Simulation summary

[r2SCAN+rVV10] ThMn2BiN (#63): energy of formation = -0.86 eV/atom
[PBE] Rb2SiS3 (#12): energy of formation = -1.14 eV/atom
[HSE06] AlSi2O5(OH) (#1): computed least direct gap = 7.17 eV
[HSE06] AgGaGeSe4 (#82): computed band gap = 2.22 eV; vs measured: AgGaGeSe4 (tetragonal): band gap 2.27 eV
[r2SCAN+rVV10] RbBiFe2O5 (#36): largest atomic moment = 3.47 μB, magnetisation = 0.00 T, lead of parallel spins over the best other order = -396 meV per magnetic atom
[r2SCAN+D4] hydrogen iodide (#15): density = 3.63 g/cm³; vs measured: HI (phase not stated): density 3.58 g/cm³ (corrected to 0 K)
[r²SCAN] Na2Ni2O4I (#8) (remark: the magnetic order is undecided): largest atomic moment = 0.80 μB, magnetisation = 0.00 T, lead of parallel spins over the best other order = 0.0 meV per magnetic atom
[optB86b-vdW] AgOCN (P21/m): energy of formation = -0.27 eV/atom; vs measured: formation enthalpy -22.8 kcal/mol (cyanate, 298 K)